Within DFT-PBE, In<sub>2</sub>GaP<sub>3</sub> (space group I-4m2) is found to have an average volume per atom of 24.5 Å³/atom. A free-standing 2D crystal of Pt<sub>4</sub>SeS<sub>7</sub> (space group P3m1) (2-layer-thick film) was studied in PBE+D3(BJ), where its calculated E<sub>g</sub> (direct) equals 1.081 eV. Within HSE06@PBE, a neutral selenium-on-mercury antisite (Se<sub>Hg</sub>) in MgHgSe<sub>2</sub> (space group P3m1) (cell size N<sub>atoms</sub> = 36) is found to have a calculated energy gap between occupied and unoccupied states of 1.462 eV. The (100) surface plane of LaPtNiSi<sub>2</sub> (space group I4mm) (t<sub>film</sub> = 8.3 Å) was studied in DFT-PBEsol, where its calculated band gap E<sub>g</sub> equals 0.00 eV. Substitutional antimony (Sb<sub>P</sub>) in a sheet of P (elemental phosphorus) (x_Sb = 5.56%) was studied in DFT-r2SCAN (remark: doubtful), where its electron affinity (EA) equals 4.44 eV. Within DFT-PBE, the (100) surface of Si3C2Ge (space group C2) (15.2 Å film) is found to have a surface energy σ of 0.88 J m⁻². Within PBE0+D4, a sheet of In4Te2SeS (space group Pm) (2 layers) is found to have a calculated E<sub>g</sub> (direct) of 2.304 eV. Zn5S3Se2 (space group R3m) was studied in PET-MAD-S 1.6 (machine-learned potential), where its formation energy from the elements equals -0.95 eV atom⁻¹.